Simulation summary

## Li6AsO5I in F-43m
HSE06+BSE results
589 nm refractive index with excitonic contributions included: 1.875

## MgTe in R-3m, +2% uniaxial strain along [11-20]
HSE06+BSE results
589 nm refractive index with excitonic contributions included: 2.640

## MgSnO3 in Cmcm
HSE06+BSE results
589 nm refractive index with excitonic contributions included: 2.016

## RbYS2 in P-3m1
HSE06+BSE results
589 nm refractive index with excitonic contributions included: 2.393

## Lu2Hf2O7 in C2/m, on the lattice of La2Hf2O7
HSE06+BSE results
589 nm refractive index with excitonic contributions included: 1.968

## ScGa2AlN4 in P-42m, -1.6% biaxial strain in the (100) plane
HSE06+BSE results
589 nm refractive index with excitonic contributions included: 2.539

## cotunnite HfO2 in Pnma
HSE06+BSE results
589 nm refractive index with excitonic contributions included: 2.351
experimental value: HfO2 (phase not stated): refractive index 1.95 (infrared)

## Ca3MgO4 in Cmmm, -1.6% uniaxial strain along [001]
HSE06+BSE results
589 nm refractive index with excitonic contributions included: 2.012

## KGaO2 in P63/mmc
HSE06+BSE results
589 nm refractive index with excitonic contributions included: 1.976

## CClN in Pmmn, at 3 GPa
G0W0+BSE results
589 nm refractive index with excitonic contributions included: 1.720

## chalcopyrite BeSiN2, at 10 GPa
HSE06+BSE results
589 nm refractive index with excitonic contributions included: 2.152

## B1 AlN, -2% biaxial strain in the (110) plane
G0W0+BSE results
589 nm refractive index with excitonic contributions included: 2.327
experimental value: unstrained AlN (wurtzite, P63mc): refractive index 2.2 (300 K)

## In3AlO6 in P-6m2, +0.8% uniaxial strain along [11-20]
G0W0+BSE results
589 nm refractive index with excitonic contributions included: 1.989

## YAlSi2O7 in C2
HSE06+BSE results
589 nm refractive index with excitonic contributions included: 1.825

## GaAl3N4 in Amm2, +1% uniaxial strain along [100]
G0W0+BSE results
589 nm refractive index with excitonic contributions included: 2.245

## AlB4N5 in I-4, at 6 GPa
HSE06+BSE results
589 nm refractive index with excitonic contributions included: 2.144

## Be2SSe in I-42d, at 15 GPa
HSE06+BSE results
589 nm refractive index with excitonic contributions included: 2.519

## trirutile ZnTa2O6, +1.5% uniaxial strain along [001]
HSE06+BSE results
589 nm refractive index with excitonic contributions included: 2.379

## Si2N2O in Cmc21
HSE06+BSE results
589 nm refractive index with excitonic contributions included: 1.869
experimental value: refractive index 1.855 (sinoite, at 589 nm, greatest principal value)

## SnHf2SiO8 in Immm, on the lattice of SnGe2SiO8
HSE06+BSE results
589 nm refractive index with excitonic contributions included: 1.998

## Mg3SSe2 in Immm
HSE06+BSE results
589 nm refractive index with excitonic contributions included: 2.672

## fluorite CdF2 in Fm-3m
HSE06+BSE results
589 nm refractive index with excitonic contributions included: 1.701
experimental value: refractive index 1.56 (at 589 nm, 298 K)

## AgAlS2 in Pna21
HSE06+BSE results
589 nm refractive index with excitonic contributions included: 2.541
experimental value: AgAlS2 (chalcopyrite, I-42d): refractive index 2.3

## zinc-blende BN, +2.25% shear strain between [110] and [001]
HSE06+BSE results
589 nm refractive index with excitonic contributions included: 2.249
experimental value: unstrained BN (zinc blende, F-43m): refractive index 2.1 (300 K, infrared)